Simulation summary

crystal  space group  system  functional  result
Ir3In7  Im-3m  193Ir Mössbauer spectrum  DFT-r2SCAN  Ir IS vs. Ir metal -0.54 mm/s
hexagonal NdPdTl  P-62m  -  DFT-r2SCAN  interband ε2 averaged over 800–2500 nm 30
tetragonal RuPdPt2  P4/mmm  -  DFT-r2SCAN  electron occupation of the 4d subshell per ruthenium atom 7.1; mean energy of the filled ruthenium 4d states measured from the Fermi level -3.25 eV; electron occupation of the 4d subshell per palladium atom 9.3; mean energy of the filled palladium 4d states measured from the Fermi level -2.77 eV; electron occupation of the 5d subshell per platinum atom 8.8; mean energy of the filled platinum 5d states measured from the Fermi level -3.89 eV
monoclinic Y4SnSbTe2  P2/m  -  r2SCAN+rVV10  yttrium 4d density of states at the Fermi energy per eV per yttrium atom 0.40; tin 5s density of states at the Fermi energy per eV per tin atom 0.002; tin 5p density of states at the Fermi energy per eV per tin atom 0.098; antimony 5s density of states at the Fermi energy per eV per antimony atom 0.002; antimony 5p density of states at the Fermi energy per eV per antimony atom 0.064; tellurium 5s density of states at the Fermi energy per eV per tellurium atom 0.002
orthorhombic Sr2InGaO5  Cmc21  -  DFT-r2SCAN  ratio of bulk to shear moduli (K/G) 1.81; longitudinal acoustic velocity 5.66 km/s; shear sound velocity 3.19 km/s; vm 3.55 km/s; Debye temperature TD 443 K; theoretical minimum κL 1.2 W/mK
monoclinic BaBi2CoO2(PO4)2  P21/c  -  r2SCAN+U  electron effective mass for density of states calculations 1.9 m0; effective DOS Nc (T = 300 K) 6.7e+19 cm^-3; CB1–CB2 separation within the CBM spin channel 0.00 eV; E_CBM(opposite spin) − E_CBM 0.01 eV; hole effective mass mh* 16 m0; density-of-states mass md* for holes 5.7 m0
tetragonal Li2IrPdN  P4/mmm  -  DFT-r2SCAN  electronic density of states N(EF) with SO coupling 0.27 per eV per atom
rhombohedral BaZn2In  R3m  -  DFT-r2SCAN  ε2^inter(0.5 eV) 44; ε2^inter(0.75 eV) 50; ε2^inter(1 eV) 24; ε2^inter(1.25 eV) 22; ε2^inter(1.5 eV) 16; ε2^inter(2 eV) 5.9
tetragonal Ag2GaSn  P4/mmm  -  DFT-r2SCAN  DOS(EF) 0.30 per eV per atom
triclinic C3H19NNa2O12P2  P-1  -  r2SCAN+rVV10  energy separation between the two highest valence bands 0.26 eV
ZnSn3(P2O7)2  P21/c  -  DFT-r2SCAN  cell volume per atom 13.8 Å^3/atom
Cu11Ga  Cmmm  -  DFT-r2SCAN  average net Bader charge per Cu atom -0.02 e; average net Bader charge per Ga atom 0.27 e